Formula	Case	Method	Remark	ΔEel for the reaction [eV]	ΔG at 200 °C with each gas at 1 bar [eV]	ΔG at 300 °C with each gas at 1 bar [eV]	ΔG at 400 °C with each gas at 1 bar [eV]
the reaction MoO2Br2(g) + 3 SiH4(g) → Mo(s) + SiBr2(g) + 2 SiH3OH(g) + 2 H2(g)	-	r2SCAN+rVV10//rev-vdW-DF2	this method missed its lab check, putting depositions too far uphill	-0.83	-1.44	-1.60	-1.76
reaction Ru(CH2CHCHCH2)(PhEt)(g) + 24 N2O(g) → Ru(s) + 12 CO2(g) + 8 H2(g) + 24 N2(g)	PhEt: ethylbenzene	r2SCAN+rVV10//rev-vdW-DF2	this method missed its lab check, putting depositions too far uphill	-56.25	-71.37	-74.01	-76.71
reaction Rh(EtCp)(CO)2(g) + 16 H2O(g) → Rh(s) + 9 CO2(g) + 41/2 H2(g)	-	optB88-vdW//rev-vdW-DF2	this method missed its lab check, putting depositions too far uphill	5.80	-3.96	-5.24	-6.58